Computed values

| formula | space group | theory | F_vib(50 K) [meV/atom] | F_vib(100 K) [meV/atom] | F_vib(200 K) [meV/atom] | F_vib(298 K) [meV/atom] | F_vib(600 K) [meV/atom] | F_vib(1000 K) [meV/atom] |
|---|---|---|---|---|---|---|---|---|
| monoclinic Ba3 Mn1 O9 Sb2 | C2/c | r2SCAN+U | 55 | 52 | 38 | 16 | -89 | -286 |
| trigonal F6 Li1 Na1 Si1 | P312 | DFT (r2SCAN) | 68 | 66 | 57 | 40 | -46 | -215 |
| Zn2Al3CrO8 | R-3m | r2SCAN+U | 82 | 81 | 76 | 66 | 0.0 | -141 |
| t-lithium iron dioxide | Pna21 | r2SCAN+U | 72 | 71 | 64 | 50 | -27 | -184 |
| cubic C3 O9 Rb2 Sr2 | I213 | DFT (r2SCAN) | 89 | 86 | 72 | 50 | -48 | -228 |
| monoclinic Ag2 S1 Te2 | C2/m | r2SCAN+rVV10 | 18 | 9 | -24 | -68 | -247 | -545 |
| rhombohedral potassium tetracyanidocuprate(I) | R3c | DFT (r2SCAN) | 76 | 73 | 56 | 30 | -86 | -293 |
| BaCa5Te6 | C2/m | r2SCAN+rVV10 | 21 | 14 | -12 | -50 | -211 | -485 |
| trigonal C3 Hf2 Ti1 | P-3m1 | DFT (r2SCAN) | 71 | 70 | 62 | 48 | -32 | -193 |
| monoclinic F1 Mn1 O1 | C2/m | r2SCAN+U | 64 | 63 | 54 | 38 | -48 | -218 |
| orthorhombic Ba2 S4 Ti1 | Pnma | r2SCAN+rVV10 | 33 | 28 | 5 | -27 | -169 | -416 |
| cubic Hf1 Mg6 O8 | Fm-3m | DFT (r2SCAN) | 69 | 68 | 62 | 49 | -27 | -183 |
| trirutile ferrous tantalate | - | r2SCAN+U | 66 | 65 | 55 | 38 | -50 | -221 |
| Ga2Al2Sb2O9 | Pbam | DFT (r2SCAN) | 74 | 73 | 64 | 50 | -30 | -190 |
| SrLaAgS3 | Pnma | r2SCAN+rVV10 | 29 | 24 | 3 | -29 | -171 | -418 |
| monoclinic Al2 Ge1 H2 O6 | C2/c | DFT (r2SCAN) | 128 | 127 | 123 | 114 | 57 | -68 |
| NaBeSb | P63/mmc | DFT (r2SCAN) | 40 | 36 | 17 | -11 | -139 | -367 |
| C15 Laves phase BaRh2 | - | DFT (r2SCAN) | 17 | 10 | -19 | -61 | -232 | -519 |
| rhombohedral B1 Se3 V1 | R-3 | r2SCAN+rVV10 | 45 | 42 | 27 | 2 | -114 | -326 |
| MnP-type molybdenum monoarsenide | - | DFT (r2SCAN) | 36 | 33 | 18 | -8 | -128 | -348 |
| orthorhombic Ga4 Ni1 Y1 | Cmcm | DFT (r2SCAN) | 27 | 23 | 2 | -29 | -171 | -417 |
| vysotskite (palladium monosulfide) | - | DFT (r2SCAN) | 43 | 41 | 26 | 3 | -110 | -318 |
| tetragonal Ce1 N5 Y4 | I4/m | DFT (r2SCAN) | 52 | 50 | 40 | 21 | -76 | -262 |
| tetragonal Ca1 Hf1 O8 V2 | I-4m2 | DFT (r2SCAN) | 74 | 72 | 64 | 48 | -35 | -200 |
| orthorhombic Ba2 Cr1 S3 | Pnma | r2SCAN+rVV10 | 28 | 24 | 2 | -30 | -172 | -420 |
| cubic Os4 Zr11 | Fm-3m | DFT (r2SCAN) | 25 | 20 | -2 | -36 | -184 | -439 |
| monoclinic As1 F5 Zn1 | C2/c | DFT (r2SCAN) | 48 | 44 | 30 | 6 | -107 | -315 |
| rhombohedral Ca1 Hg1 O2 | R-3m | DFT (r2SCAN) | 51 | 48 | 33 | 9 | -103 | -308 |
| tetragonal Ca2 Mg1 N4 Np1 | I4/mmm | DFT (r2SCAN) | 60 | 59 | 50 | 33 | -56 | -230 |
| monoclinic Fe1 Se4 V2 | Cm | DFT (r2SCAN) | 31 | 27 | 9 | -20 | -153 | -388 |
| monoclinic Ag2 Ge1 In2 O6 | C2/m | DFT (r2SCAN) | 60 | 57 | 45 | 24 | -75 | -262 |
| tetragonal LB4 | I41cd | DFT (r2SCAN) | 120 | 120 | 115 | 107 | 54 | -63 |